Relaxed structures from a DFT study of Nb on Zn's site in ZnO (P63mc)

They can include metastable forms and reference structures, such as a clean host or a free molecule. Learned potentials proposed many of the starting structures, and made any amorphous part.

A periodic cell (NbO70Zn69, charge +3), relaxed in HSE06:
140
Lattice="0 11.2562 -5.221 8.1234 -8.4421 -5.221 -8.1234 -8.4421 -5.221" pbc="T T T"
O 0.004 -9.378 -13.679
O 0.018 -3.76 -13.719
Zn -1.612 -4.69 -13.056
Zn -3.238 -1.891 -13.057
Zn -0.002 -1.885 -13.054
Zn 3.251 -1.884 -13.053
Zn 0.012 -7.504 -13.049
Zn 1.625 -4.691 -13.042
O 0.015 -13.125 -11.056
O -1.613 -10.316 -11.068
O 1.625 -10.323 -11.063
O -3.249 -7.509 -11.063
O 0.007 -7.51 -11.072
O 3.242 -7.51 -11.072
O -1.626 -4.691 -11.078
O 1.625 -4.691 -11.076
O -3.255 -1.87 -11.077
O -0.011 -1.89 -11.072
O 3.26 -1.889 -11.072
O -4.872 0.941 -11.068
O -1.64 0.938 -11.074
O 4.89 0.939 -11.074
O 1.625 0.939 -10.972
Zn -1.598 -6.559 -10.462
Zn -3.229 -3.736 -10.457
Zn 1.625 -0.996 -10.485
Zn -1.628 -0.942 -10.453
Zn 4.877 -0.942 -10.453
Zn -0.046 1.906 -10.482
Zn 3.296 1.906 -10.481
Zn -0.063 -14.968 -10.439
Zn -1.633 -12.18 -10.432
Zn 1.625 -12.166 -10.388
Zn 0.011 -9.377 -10.428
Zn 1.625 -6.564 -10.446
Zn 0.001 -3.765 -10.443
Zn 3.249 -3.765 -10.443
Zn -4.872 -0.955 -10.431
Zn -6.499 1.799 -10.436
Zn -3.246 1.867 -10.415
Zn 6.495 1.868 -10.415
O -1.624 -12.199 -8.457
O -3.256 -9.378 -8.462
O -1.619 -6.557 -8.474
O 1.625 -6.554 -8.465
O 4.868 -6.557 -8.474
O -6.499 -3.755 -8.462
O -0.001 -3.753 -8.461
O 3.25 -3.753 -8.461
O -3.241 -3.743 -8.47
O 6.49 -3.743 -8.47
O -4.878 -0.936 -8.458
O -1.627 -0.933 -8.464
O 4.876 -0.933 -8.464
O -6.499 1.894 -8.496
O -4.892 4.683 -8.497
O -1.638 4.685 -8.461
O 1.624 4.689 -8.467
O 4.887 4.685 -8.461
O 1.625 -12.183 -8.416
O 0.008 -9.378 -8.435
O 3.241 -9.378 -8.436
O 1.624 -0.956 -8.439
O -3.261 1.877 -8.448
O -0.02 1.888 -8.438
O 3.269 1.888 -8.437
O 6.511 1.877 -8.448
O -4.895 -6.575 -8.336
Zn 1.625 0.94 -8.299
Zn -0.028 -1.893 -7.854
Zn 3.277 -1.893 -7.854
Zn -4.76 -10.415 -7.79
Zn -1.601 -10.334 -7.837
Zn 1.625 -10.311 -7.782
Zn 4.85 -10.334 -7.837
Zn -3.11 -7.556 -7.788
Zn 0.02 -7.493 -7.843
Zn 3.229 -7.493 -7.843
Zn -1.617 -4.683 -7.837
Zn 1.625 -4.685 -7.841
Zn 4.866 -4.683 -7.837
Zn -4.852 -4.537 -7.779
Zn -3.249 -1.856 -7.833
Zn 6.498 -1.856 -7.833
Zn -6.499 -1.847 -7.818
Zn -4.886 0.938 -7.828
Zn -1.655 0.927 -7.845
Zn 4.904 0.927 -7.845
Zn -3.263 3.752 -7.835
Zn -0.005 3.786 -7.85
Zn 3.254 3.786 -7.85
Zn -1.637 6.552 -7.836
Zn 1.624 6.559 -7.84
O -6.498 -7.505 -6.15
O -0.008 -7.489 -5.854
O 3.257 -7.489 -5.854
O -1.64 -4.688 -5.856
O 1.624 -4.683 -5.855
O 4.889 -4.688 -5.856
O -3.248 3.751 -5.857
O -1.619 6.572 -5.856
O 1.624 6.576 -5.857
O -3.254 -7.512 -5.844
O 6.503 -7.512 -5.844
O -4.889 -4.683 -5.836
O -3.261 -1.873 -5.848
O -0.009 -1.872 -5.847
O 3.258 -1.872 -5.847
O -1.625 0.934 -5.842
O 0.005 3.761 -5.845
O 3.244 3.761 -5.845
O -0.002 9.384 -5.847
Zn 1.624 -1.009 -5.361
Zn -0.062 1.916 -5.354
Zn 3.311 1.916 -5.354
Zn -1.618 -6.551 -5.215
Zn 1.624 -6.558 -5.236
Zn 4.867 -6.551 -5.215
Zn -4.811 -6.526 -5.217
Zn -0.007 -3.774 -5.244
Zn 3.256 -3.774 -5.244
Zn -3.242 -3.737 -5.211
Zn -4.886 -0.935 -5.207
Zn -1.647 -0.948 -5.232
Zn 4.896 -0.948 -5.232
Zn -3.276 1.883 -5.241
Zn -1.645 4.706 -5.236
Zn 1.624 4.717 -5.23
Zn -0.003 7.488 -5.21
O 1.625 0.94 -5.088
O -0.001 -3.767 -3.256
O 3.25 -3.767 -3.255
O -3.251 -3.757 -3.236
O -1.619 -0.935 -3.242
O 1.625 -0.915 -3.119
O 0.021 1.868 -3.114
Nb 1.625 0.938 -2.848
Zn -0.114 -1.973 -2.569
Zn -1.765 0.885 -2.567
Zn -0.022 3.905 -2.558

A periodic cell (NbO70Zn69, charge +3), relaxed in DD-r2SCAN (23.1% exact exchange):
140
Lattice="0 11.1744 -5.1763 8.0644 -8.3808 -5.1763 -8.0644 -8.3808 -5.1763" pbc="T T T"
O 0.005 -9.311 -13.562
O 0.021 -3.732 -13.598
Zn 0.015 -7.452 -12.937
Zn -1.596 -4.656 -12.945
Zn 1.613 -4.658 -12.923
Zn -3.213 -1.878 -12.948
Zn -0.001 -1.872 -12.938
Zn 3.226 -1.871 -12.938
O 0.018 -13.035 -10.962
O 1.613 -10.252 -10.968
O -1.597 -10.245 -10.972
O -3.219 -7.458 -10.965
O 0.01 -7.459 -10.975
O 3.216 -7.459 -10.975
O -1.613 -4.657 -10.982
O 1.613 -4.659 -10.974
O -3.232 -1.853 -10.983
O -0.01 -1.876 -10.971
O 3.235 -1.875 -10.97
O -4.839 0.937 -10.976
O -1.628 0.933 -10.975
O 4.854 0.933 -10.975
O 1.613 0.932 -10.866
Zn -1.583 -6.513 -10.373
Zn 1.613 -6.519 -10.353
Zn -3.204 -3.706 -10.37
Zn 0 -3.738 -10.352
Zn 3.225 -3.738 -10.352
Zn 1.613 -0.988 -10.383
Zn -1.617 -0.935 -10.364
Zn 4.842 -0.934 -10.363
Zn -0.046 1.89 -10.38
Zn 3.271 1.89 -10.38
Zn -0.052 -14.866 -10.35
Zn -1.615 -12.096 -10.343
Zn 1.613 -12.08 -10.297
Zn 0.014 -9.312 -10.335
Zn -4.838 -0.943 -10.345
Zn -6.452 1.797 -10.349
Zn -3.225 1.854 -10.328
Zn 6.451 1.854 -10.328
O -1.61 -12.111 -8.382
O -3.234 -9.31 -8.388
O 0.009 -9.312 -8.358
O 3.216 -9.312 -8.358
O -1.603 -6.509 -8.401
O 1.613 -6.509 -8.388
O 4.829 -6.509 -8.401
O -6.452 -3.733 -8.39
O -3.215 -3.714 -8.398
O -0.001 -3.727 -8.385
O 3.226 -3.727 -8.385
O 6.441 -3.715 -8.398
O -4.844 -0.93 -8.386
O -1.616 -0.926 -8.39
O 1.613 -0.949 -8.351
O 4.842 -0.926 -8.39
O -6.452 1.882 -8.423
O -3.242 1.863 -8.375
O -0.021 1.873 -8.352
O 3.247 1.873 -8.351
O 6.468 1.863 -8.375
O -4.86 4.649 -8.422
O -1.63 4.65 -8.388
O 4.855 4.65 -8.387
O 1.613 4.651 -8.394
O 1.613 -12.094 -8.339
O -4.85 -6.522 -8.278
Zn 1.613 0.934 -8.199
Zn -1.591 -10.259 -7.769
Zn 4.817 -10.259 -7.769
Zn 0.019 -7.441 -7.773
Zn 3.206 -7.441 -7.772
Zn -1.606 -4.65 -7.771
Zn 1.613 -4.653 -7.774
Zn 4.831 -4.65 -7.771
Zn -0.031 -1.881 -7.785
Zn 3.256 -1.88 -7.785
Zn -6.452 -1.839 -7.753
Zn -3.228 -1.843 -7.766
Zn 6.453 -1.843 -7.766
Zn -4.854 0.929 -7.761
Zn -1.649 0.92 -7.776
Zn 4.874 0.92 -7.776
Zn -3.243 3.725 -7.769
Zn -0.008 3.761 -7.782
Zn 3.233 3.761 -7.782
Zn -1.626 6.503 -7.771
Zn 1.613 6.508 -7.776
Zn -4.729 -10.344 -7.73
Zn 1.613 -10.237 -7.704
Zn -3.088 -7.499 -7.726
Zn -4.814 -4.508 -7.717
O -6.451 -7.452 -6.098
O -3.237 -7.459 -5.795
O 6.462 -7.458 -5.796
O -0.009 -7.437 -5.798
O 3.235 -7.437 -5.798
O -4.857 -4.654 -5.786
O -1.633 -4.657 -5.805
O 1.613 -4.651 -5.803
O 4.859 -4.657 -5.805
O -3.242 -1.864 -5.796
O -0.014 -1.863 -5.794
O 3.24 -1.863 -5.794
O -1.619 0.923 -5.789
O -3.226 3.724 -5.806
O 0.004 3.739 -5.794
O 3.221 3.739 -5.794
O -1.607 6.528 -5.807
O 1.613 6.532 -5.809
O 0 9.318 -5.8
Zn 1.613 -1.011 -5.32
Zn -0.069 1.906 -5.314
Zn 3.295 1.906 -5.314
Zn -4.787 -6.485 -5.173
Zn -1.612 -6.506 -5.172
Zn 1.613 -6.513 -5.192
Zn 4.837 -6.506 -5.172
Zn -0.01 -3.752 -5.202
Zn 3.235 -3.752 -5.202
Zn -3.224 -3.715 -5.167
Zn -4.853 -0.931 -5.159
Zn -1.64 -0.945 -5.188
Zn 4.866 -0.945 -5.188
Zn -3.256 1.868 -5.197
Zn -1.635 4.675 -5.194
Zn 1.613 4.687 -5.187
Zn -0.002 7.438 -5.169
O 1.613 0.932 -5.062
O -3.229 -3.73 -3.206
O -0.002 -3.745 -3.23
O 3.227 -3.745 -3.23
O -1.605 -0.929 -3.212
O 1.613 -0.921 -3.107
O 0.011 1.859 -3.101
Nb 1.613 0.931 -2.841
Zn -0.11 -1.963 -2.554
Zn -1.751 0.882 -2.55
Zn -0.025 3.873 -2.54
